formula	symmetry	case	theory	remark	on-state current of the n-type transistor [μA/μm]
gallium aluminum arsenide (GaAlAs2)	P3m1, no. 156	carriers: electrons, level: amset-hse06, length: 16, thickness: 5, oxide: 1, gates: 2, supply: 0.7, off: -8	DEVSIM, from AMSET on HSE06's bands	-	1492
gallium aluminum antimonide (GaAl4Sb5)	R3m, no. 160	carriers: electrons, level: amset-hse06, length: 16, thickness: 5, oxide: 1, gates: 2, supply: 0.7, off: -8	DEVSIM, from AMSET on HSE06's bands	-	1502
gallium aluminum antimonide (GaAlSb2)	R3m, no. 160	carriers: electrons, level: amset-hse06, length: 16, thickness: 5, oxide: 1, gates: 2, supply: 0.7, off: -8	DEVSIM, from AMSET on HSE06's bands	with a gap too narrow to bar tunnelling	1519
PbSn2O6	P42/mnm	carriers: electrons, level: amset-hse06, length: 40, thickness: 5, oxide: 1.5, gates: 1, supply: 1, off: -10	DEVSIM, from AMSET on HSE06's bands	-	969